Simulation summary

Formula; Case; Theory; Remark; Result
polar orthorhombic (Pca21) HfO2 with Ce on 3.12% of the cation sites; stress-free, one quasi-random Hf31CeO64 cell, uniform polarization reversal with oxygen crossing the cation planes, through Pbcm; LDA; "the same calculation in r2SCAN+rVV10 missed its lab check; real films switch at far lower fields"; "forward-switching intrinsic Ec, from the steepest gradient of the energy–polarization path 17.8 MV/cm; intrinsic coercive field for backward switching, from the steepest slope of the energy path 17.8 MV/cm"
Ge(111) surface with each topmost Ge atom bonded to one H atom; etch step (*Ge)SiHF2 + HCl(g) → *GeH + SiHClF2(g) (HCl breaking the last Si-Ge back bond), periodic slab with a lateral area of 1.25 nm²; HSE06-D3(BJ)//r²SCAN+rVV10 with a ωB97M-V cluster correction; not checked against measurements; "E_ads of the reactant (negative if bound) -0.21 eV; ΔE (separated reactants → separated products) -0.69 eV; energy of the adsorbed products relative to the separated reactants -0.91 eV; desorption energy of the gas-phase product 0.23 eV"
a-InGaZnO (In:Ga:Zn = 5:1:6) with one O atom replaced by F; at an O site originally bonded to Zn at 1.97 Å, In at 2.05 Å, In at 2.12 Å, Zn at 2.33 Å, Fermi level at the conduction band minimum, against ½F2 and ½O2; DD-PBE0; "a learned potential made the glass; not checked against measurements; one site in one model"; formation energy in charge state +1 -0.99 eV
InGaZnO4 in the amorphous state; "Zn atom (with a share of the trapped electrons; neighbours O at 1.98, 2.01 and 2.08 Å; nearest metal In at 2.71 Å; 1.56 Å from the defect) at an O vacancy (charge 0; the missing O was bonded to 3 In and 1 Zn; nearest metals Zn at 1.6 Å, In at 2.0 Å, In at 2.3 Å, In at 2.5 Å and Zn at 3.0 Å)"; r²SCAN; "not checked against measurements; a learned potential made the glass; with the core hole its sign may differ"; "initial-state contribution to the Zn 1s binding energy shift from the average over Zn atoms in the defect-free film 0.87 eV; defect-induced initial-state shift in the Zn 1s binding energy of the same atom 0.65 eV"
7.6×10²⁰ cm⁻³ Ga-doped SiC (polytype 3C, F-43m, Si-site dopant fraction 1.56%); neutral dopants in a periodic supercell, undoped r2SCAN lattice parameters, without SOC; r²SCAN; the same calculation in HSE06 missed its lab check; "hole optical mass 0.781 m_e; bare plasma energy 1.16 eV"
the aqueous cleavage of the Ga-P bond of Ga(OH)2(H2O)-PH2 (a cluster model of GaP) by OH⁻; 2 further explicit waters, etchant at 1 mol/L, hydrolysis; DLPNO-CCSD(T)/CBS//B3LYP-D4 plus ωB97M-V/SMD solvation; "this method missed its lab check; the change with temperature is unreliable; the metal has fewer neighbors than in many solids, so may react far more easily than its film; the metal may hold too few waters; ωB97M-V's barriers on metals are below measured ones"; log10 of the per-bond transition state theory rate in s⁻¹ at 80 °C in 1 M etchant -2.1
H at the Σ11 (113)[1-10] symmetric tilt grain boundary of fcc Al; most energetically favourable site, 1 impurity atom per 0.93 nm²; r²SCAN; -; "nearest Al neighbour distance from the H solute 1.74 Å; Bader charge of the hydrogen solute -1.08 e; Voronoi volume of the H solute 11.5 Å^3"
t-Hf0.5Zr0.5O2:La (P42/nmc) with 6.25% La on the cation sublattice and 1.56% charge-compensating V_O on the O sublattice; coherent with the (111) plane of the polar phase at -3% biaxial strain, in its own most stable orientation, one SQS supercell (Hf15Zr15La2O63); r²SCAN+rVV10; the tetragonal cell is distorted, and is tetragonal only on average; "mean BEC of La 4.27 e; mean BEC of Hf 5.09 e; mean BEC of Zr 5.20 e; mean BEC of O -2.59 e"
amorphous InGaZnO4 capped with amorphous Al2O3; "O atom (bonded to 3 Al at 1.83 to 1.89 Å; 2.7 Å from the defect's centre; 1.3 Å into the amorphous Al2O3 from the interface) at Sn on Ga's site with added H (charge +2; 0.5 Å into the amorphous InGaZnO4 from the interface) in a stack"; r²SCAN ΔSCF on HSE06 geometries; "atoms' shifts narrowly missed their lab check; one small model of the interface; includes a wider rearrangement of the stack; atoms move off their sites; the band offset between the layers probably has the wrong sign"; O 1s chemical shift from the average binding energy in the bulk-like region of the amorphous InGaZnO4 in the absence of the defect 0.17 eV
4H-carborundum; B_Si–N_C, 4H polytype, charge 0, on the Si site with 4 C at 1.89 to 1.90 Å and the C site with 4 Si at 1.88 to 1.90 Å, atom: N with 3 Si at 1.80 Å, part of the defect; HSE06 ΔSCF on r²SCAN geometries; such values missed their lab check; N 1s XPS chemical shift vs. N on the C site (q = +1) -1.69 eV
the aqueous cleavage of the Si-H bond of SiH3-H by water; 3 further explicit waters, in pure water, direct path with no adduct; ωB97M-V/C-PCM//B3LYP-D4; "this method missed its lab check; the change with temperature is unreliable"; "log10 of the Eyring rate constant per bond (s⁻¹) in pure water at 80 °C -8.7; log10 of the Eyring rate constant per bond (s⁻¹) in pure water at 160 °C -6.1"
the reaction Sc(MeCp)2* → Sc(cyclo[C(CH2)CHCHCHCH])(MeCp)* + H* on Al/Sc-terminated Al3Sc(111); -; rev-vdW-DF2; this method missed its lab check; reaction barrier measured from the adsorbed reactant 1.24 eV